Computed values

Crystal; Space group; System; Method; Remark; V/N [Å³ per atom]
orthorhombic NbRuIrCu; #47; biaxially strained by -1.2% in the (001) plane; PBEsol; -; 13.8
rhombohedral Ca3Al2S5Se; #146; -; HSE06; -; 25.6
rhombohedral HfTiZrS3Se3; #146; -; r2SCAN+D3(BJ); -; 22.7
triclinic C10H8I2F2N2Pt; #2; under an applied pressure of 0.5 GPa; PET-MAD-S 1.6+D3(BJ) (machine-learned potential); -; 12.9
hexagonal CrMoRu6; #187; under uniaxial strain of +2% in the [11-20] direction; MACE-MPA-0 (machine-learned potential); -; 14.2
tetragonal MnFe6Co; #123; under uniaxial strain of +1.5% in the [001] direction; SevenNet-l3i5 (machine-learned potential); -; 11.5
tetragonal Al4BAs5; #119; -; PET-OMAD-S (machine-learned potential); -; 20.9
orthorhombic CoNiSi2; #26; biaxially strained by +0.5% in the (001) plane; PET-OMat-S (machine-learned potential); -; 12.0
rhombohedral Na2AgTlF6; #146; biaxially strained by -2% in the (11-20) plane; PBEsol; -; 14.9
hexagonal CeFe2Al3; #191; -; PBEsol; doubtful; 16.0
Ga2STe2; Imm2; -; HSE06; -; 29.4
C6Cl6; P21/c; -; PET-MAD-S 1.6+D3(BJ) (machine-learned potential); -; 18.6
tetragonal Ca5PdAg4; #123; -; PET-OMAD-S (machine-learned potential); -; 23.4
rhombohedral InAl4As4Sb; #160; biaxially strained by -0.5% in the (0001) plane; r2SCAN; -; 25.0
tetragonal CuScOTe; #129; -; r2SCAN; -; 16.9
tetragonal TiPt4Al3; #123; -; r2SCAN; -; 14.7
Sc5Sn4; C2/m; -; HSE06; -; 22.9
Pb3Cd2S4Se; R3m; -; PBEsol; -; 23.7
hexagonal Y2HfScZn12; #187; -; MACE-MPA-0 (machine-learned potential); -; 17.5
tetragonal PuAsTe; #129; -; PBEsol; -; 23.9
tetragonal Pd3Ge; #140; under an applied pressure of 9 GPa; PET-OMat-S (machine-learned potential); -; 14.5
orthorhombic Al2STe2; #44; -; r2SCAN; -; 29.6
monoclinic Mn16SnGe; #12; under uniaxial strain of +3.6% in the [010] direction; HSE06; -; 11.1
TaW4MoN6; P-6m2; -1.5% biaxial strain in the (11-20) plane; PET-MAD-S 1.6 (machine-learned potential); -; 10.1